DFT results

| Formula | Case | Functional | Remark | Arrhenius activation energy for molecular desorption (250 °C) [eV] | lg(k_des/s⁻¹), molecular desorption, T = 150 °C | lg(k_des/s⁻¹), molecular desorption, T = 250 °C | lg(k_des/s⁻¹), molecular desorption, T = 350 °C | lg(k_des/s⁻¹), molecular desorption, T = 450 °C |
|---|---|---|---|---|---|---|---|---|
| methylated amorphous SiO2 with 2.8 × 10¹⁴ Si-CH3/cm² and 1.4 × 10¹⁴ OH/cm² (SiOCH model) | tetrakis(dimethylamido)molybdenum adsorbed, 1.45 nm² supercell | transition-state theory on rev-vdW-DF2//r²SCAN+rVV10 | not checked against measurements; one patch of a glass that a learned potential made; the slab may have a lower form | 0.76 | 9.4 | 11.2 | 12.3 | 13.1 |